DFT results

formula & symmetry & case & theory & remark & result & experiment \\
\hline
ordered Mg$_{0.75}$Zn$_{0.25}$Te & Cm, #8 & - & DFT-r2SCAN & - & hole mass (harmonic mean over directions) 0.423 m_e & - \\
La2AlSi & P21/m & (100) surface, 5.8 Å film & DFT-r2SCAN & - & computed band gap 0.00 eV & - \\
HgAs2 & P-3m1 & (11-20) surface, 7.4 Å film & DFT-r2SCAN & - & electron affinity 3.92 eV & - \\
InGa$_2$P$_2$As & P3m1, #156 & Si$_{As}$ defect (site 2 of 2), 1/6 substitution & GAM & - & substitution energy 1.51 eV & - \\
IrNi$_2$AgO$_6$ & R3, #146 & - & PBEsol+DMFT & - & largest lasting moment of a d shell in the paramagnet 1.589 μB; largest instantaneous moment of a d shell 1.776 μB & - \\
AgNCO & R$\bar{3}$, #148 & As$_{N}$ defect, 1/12 substitution & PBEsol+D3(BJ) & doubtful: it includes the strain energy of another functional's geometry & substitution energy 2.47 eV & - \\
zirconia & Pbcn, #60 & - & SevenNet-l3i5 (machine-learned potential) & - & shear modulus (Hill average) 56.76 GPa; Young's modulus (Hill average) 150.0 GPa; Poisson's ratio (Hill average) 0.322; longitudinal speed of sound in a polycrystal 6.400 km/s; transverse speed of sound in a polycrystal 3.281 km/s; elastic Debye temperature 466.1 K & ZrO2 (monoclinic, P21/c): shear modulus = 96 GPa (polycrystal, 298 K); ZrO2 (phase not stated): Young's modulus = 190 GPa (298 K), Poisson's ratio = 0.3 (commercial gauge block ceramic), longitudinal speed of sound = 7020 m/s (ceramic, sample density 5.70 g/cm3), transverse speed of sound = 3660 m/s (ceramic, sample density 5.70 g/cm3) \\
HfWTi$_2$O$_8$ & C222, #21 & neutral V$_{O}$ defect (next to 1 Hf and 2 Ti), pure-element reservoirs, 36-atom supercell & DFT-HSE06 & doubtful: it includes the strain energy of another functional's geometry & defect formation energy 5.83 eV & - \\